{"formula": "Ni4PdCo3", "sg": "Cm", "xc": "EAM (force field)", "bulk modulus [GPa]": 172}
{"formula": "TaBaO3", "sg": "Pm-3m", "xc": "GGA-PBEsol", "energy of formation [eV per atom]": -2.96}
{"formula": "Co6Mo7", "sg": "R-3m", "case": "+4.5% uniaxial strain along [1-100]", "xc": "HSE", "volume [Å³ per atom]": 12.9}
{"formula": "Mg2CoAs2O8", "sg": "P-1", "xc": "MN12-SX", "largest spin moment on one atom [μB]": 2.758}
{"formula": "TiSiO4", "sg": "Cmmm", "xc": "DFT-LDA", "lowest optical phonon at the zone centre (negative if imaginary) [cm⁻¹]": 137.0}
{"formula": "Y2La2Ge2O", "sg": "I4/mmm", "xc": "r²SCAN", "volume [Å³ per atom]": 24.4}
{"formula": "MnTiO4", "sg": "P21/c", "case": "+1% biaxial strain in the (001) plane", "xc": "SevenNet-0 (machine-learned potential)", "energy relative to the unstrained cell [meV/atom]": 1.702, "mean in-plane stress, positive in tension [GPa]": 2.600}
{"formula": "ZnGaAlSe4", "sg": "I-4", "case": "on the lattice of ZnGaAlS4", "xc": "r²SCAN", "theoretical band gap [eV]": 2.57}